Calculated properties

1. La$_{4}$IrO$_{7}$ (No. 12): r2SCAN calculated energy band gap 0.00 eV
2. Cu2CdTiTe4 (P-42m), temperature: 600, bands: hse06, carriers: holes, doping: 19: perturbation theory (r2SCAN) ε$_{∞}$ used in AMSET 9.0
3. GeNbTe3 (P3m1): r2SCAN+D4 cell volume per atom 28.2 Å^3/atom
4. delta-Ga$_{2}$O$_{3}$: HSEsol calculated energy band gap 4.46 eV [lab value: Ga2O3 (monoclinic, C2/m): band gap = 4.9 eV]